Simulation summary

| Formula | Case | Method | Remark | Result |
|---|---|---|---|---|
| initially bare AlN(10-10), after adsorbing 8.6 H per nm² | removal of one surface atom as NH3(g), 0.93 nm² cell | RPBE//r2SCAN+rVV10 | not checked against measurements; an upper bound | lowest removal energy found among the sites, with any ligands supplied by the surface 4.85 eV |
| amorphous Al2O3 with 7.2 OH per nm² | surface O atom (bonded to H and 2 Al; donating an H bond to O; 2.5 Å below the adsorbate-free surface's top heavy atom) beside intact adsorbed HfF4, coverage 0.90 per nm² | HSE06 ΔSCF on r2SCAN+rVV10 geometries | its lab check passed, but had no case like this; one small patch, and a learned potential made the glass; the surface is metastable, as it has a lower form; a bond of the surface opens | O 1s core-level binding energy (CLBE, from the surface's pre-adsorption vacuum level, aligned to one measured peak) 538.09 eV; O 1s core-level shift with respect to the substrate line 2.10 eV |
| TiN(111), with a full layer of O in the places of the next N, and H on one O in three | reaction O-H* + WF6 → O-WF5* + HF, 0.93 nm² cell, gas at 10 Pa | transition-state theory on r2SCAN+rVV10 | this method missed its lab check on sticking probabilities; crowded by its periodic images; the adsorbed molecule is an ion | activation energy for reaction out of the adsorbed state from the Arrhenius equation at 250 °C 0.60 eV; log10 of the first-order pre-exponential factor for reaction of the adsorbed species in s⁻¹ at 250 °C 11.6; log10 of the first-order rate constant for reaction of the adsorbed species, in s⁻¹, at 250 °C 5.9 |
| interstitial O near the interface of amorphous HfO2 on amorphous InGaZnO4 | 1.4 Å into the amorphous InGaZnO4 from interface 1, bonded to 1 O at charge +2, bonded to 1 Ga + 3 Zn at charge -2 | hybrid DFT (HSE06) | one site in one model; a metastable level; the glass itself may hold the carrier; the defect moves or rebonds away from this site; this method missed its lab check; includes rebonding | vertical CTL (+1 → 0) referenced to the VBM of a-InGaZnO4 3.38 eV; E_relax after vertical transition (+1 → 0) 2.50 eV; mass-weighted displacement ΔQ between charge states +1 and 0 30.8 amu^½ Å |